Sr2RhO4 (I4/mmm): theory against experiment

### Lattice constant a
| source | value | notes |
|---|---|---|
| PBEsol | 3.87 Å | calculated |
| PBE | 3.926 Å | calculated |
| expt. | 3.85 Å | K2NiF4 type, sample not phase-pure, X-ray diffraction |

### Lattice constant c
| source | value | notes |
|---|---|---|
| PBE | 12.75 Å | calculated |
| PBEsol | 12.56 Å | calculated |
| expt. | 12.9 Å | K2NiF4 type, sample not phase-pure, X-ray diffraction |